Computed values

| crystal | symmetry | method | calculated bandgap [eV] |
|---|---|---|---|
| Ga<sub>27</sub>As<sub>25</sub>N<sub>2</sub> | P1 | HSE06 | 0.85 |
| two-layer pseudowollastonite (CaSiO3) | C2/c | HSE06 | 6.58 |
| SnBeMg<sub>15</sub>Si<sub>15</sub>As<sub>32</sub> | P1 | r²SCANh | 1.93 |
| AlBeMgCuS<sub>4</sub> | P2<sub>1</sub> | HSE06 | 3.61 |
| Nb<sub>8</sub>LiO<sub>10</sub> | Pmmm | HSE06 | 0.00 |
| triplite-type Cd<sub>2</sub>PO<sub>4</sub>F | - | HSE06 | 4.27 |
| CaLiNaI<sub>4</sub> | P4<sub>1</sub>22 | HSE06 | 5.02 |
| TcTiZr<sub>3</sub>HfSe<sub>12</sub> | P1 | r²SCAN+rVV10 | 0.32 |